Calculated properties

| Compound | Space group | Case | Method | Result | lab value |
|---|---|---|---|---|---|
| vanadium pentoxide | No. 5 | - | r2SCAN+rVV10 | density 3.76 g/cm^3; energy above the convex hull of competing phases 51 meV/atom; E_coh 5.90 eV per atom | V2O5 (Pmmn): cohesive energy 5.6292 eV per atom (0 K); V2O5 (shcherbinaite, Pmmn): density 3.36 g/cm³ (synthetic) |
| Cs3Hg2F7 | I4/mmm | - | r2SCAN+rVV10 | density 6.29 g/cm^3; energy above the convex hull of competing phases -1 meV/atom; E_coh 3.21 eV per atom | - |
| TcRe₄ | No. 166 | - | r2SCAN | density 19.15 g/cm^3; energy above the convex hull of competing phases 5 meV/atom; E_coh 7.28 eV per atom; density of states at the Fermi level 0.64 per eV per atom | - |
| Y₂BaTe₄ | No. 62 | - | r2SCAN+rVV10 | density 5.52 g/cm^3; energy above the convex hull of competing phases -42 meV/atom; E_coh 4.82 eV per atom | - |
| RbLiWO4 | P63 | - | r2SCAN | density 4.45 g/cm^3; energy above the convex hull of competing phases 7 meV/atom; E_coh 5.49 eV per atom | - |
| AcIn3 | Pm-3m | - | r2SCAN | density 8.03 g/cm^3; energy above the convex hull of competing phases 72 meV/atom; E_coh 3.17 eV per atom; density of states at the Fermi level 0.56 per eV per atom | - |
| Ga₅Ti₃ | No. 47 | - | r2SCAN | density 6.61 g/cm^3; energy above the convex hull of competing phases 19 meV/atom; E_coh 4.01 eV per atom; density of states at the Fermi level 0.45 per eV per atom | - |
| AgNaBr₂ | No. 123 | - | r2SCAN+rVV10 | density 4.95 g/cm^3; energy above the convex hull of competing phases 7 meV/atom; E_coh 2.93 eV per atom | - |
| Li2MnZr2I12 | P312 | - | r2SCAN+rVV10 | density 5.06 g/cm^3; energy above the convex hull of competing phases 58 meV/atom; E_coh 3.16 eV per atom | - |
| Pt₉Pd₆P₂ | No. 148 | no spin | r2SCAN | density 15.73 g/cm^3; E_coh 5.06 eV per atom; density of states at the Fermi level 0.567 per eV per atom | - |
| ZrHCl₂ | No. 63 | - | r2SCAN+rVV10 | density 2.97 g/cm^3; energy above the convex hull of competing phases 241 meV/atom; E_coh 4.07 eV per atom; density of states at the Fermi level 0.38 per eV per atom | - |
| MgNa₂GeO₄ | No. 82 | - | PBEsol | density 3.24 g/cm^3 | - |